First-principles data

Task: estimate the MACE-MPA-0 (machine-learned potential) result for NaIn$_2$GaCl$_4$ [#10].
Answer: isotropic shear modulus μ (Hill approximation) 6.90 GPa, Hill Young's modulus E$_H$ 18.41 GPa, polycrystalline Poisson's ratio ν (Hill average) 0.334, longitudinal wave speed c$_L$ in a polycrystal 2.941 km/s, polycrystalline transverse sound velocity 1.469 km/s and Debye temperature from elastic wave velocities 157.7 K